Q: What does revTPSS give for B4 Fe4 Pd1 Pt1 [P4/m] (remark: doubtful: it includes the strain energy of another functional's geometry)?
A: The formation energy is -0.18 eV per atom.

Q: What does vdW-DF3-opt1 give for Sc3SbSe2 [C2/c] (remark: doubtful: it includes the strain energy of another functional's geometry)?
A: The formation energy is -1.46 eV per atom.

Task: estimate the DFT (LDA) result for Cd2 O4 Sn1 [C2/m] (remark: doubtful: it includes the strain energy of another functional's geometry).
Answer: formation energy -1.56 eV per atom

Q: What does rev-vdW-DF2 give for As1 Ba1 Sb1 [P3m1] (remark: doubtful: it includes the strain energy of another functional's geometry)?
A: The formation energy is -0.73 eV per atom.

Q: What does DFT-PBEsol give for CsAcTe2 [R-3m]?
A: The formation energy is -1.47 eV per atom.

Task: estimate the DFT-PBEsol result for PdNi4S8 [F-43m].
Answer: formation energy -0.37 eV per atom

Task: estimate the DFT-PBEsol result for C3 N1 Nb4 Ru4 [I4mm].
Answer: formation energy -0.43 eV per atom

Task: estimate the DFT (r2SCAN) result for LaPtAlSi2 [I4mm].
Answer: formation energy -0.88 eV per atom

Task: estimate the hybrid DFT (HSE06) result for As2 Li4 Sr1 [R-3m].
Answer: formation energy -0.97 eV per atom

Q: What does DFT (r2SCAN) give for Au2 Bi1 Sn1 [Pmmn]?
A: The formation energy is -0.07 eV per atom.

Q: What does DFT-PBEsol give for Au3 Yb1 [Pmmn]?
A: The formation energy is -0.61 eV per atom.

Task: estimate the DFT-PBEsol result for Pd3AuSn [C2/c].
Answer: formation energy -0.39 eV per atom

Q: What does DFT-PBEsol give for Ga1 Ru1 Sr1 [P4/nmm]?
A: The formation energy is -0.25 eV per atom.

Q: What does DFT-PBEsol give for Cu2ZnO4 [Fd-3m]?
A: The formation energy is -0.75 eV per atom.

Q: What does AM05 give for Pd1 Si1 W1 [Pnma] (remark: doubtful: it includes the strain energy of another functional's geometry)?
A: The formation energy is -0.29 eV per atom.

Task: estimate the PET-MAD-S 1.6 (machine-learned potential) result for La3SnSb2 [Immm].
Answer: formation energy -1.22 eV per atom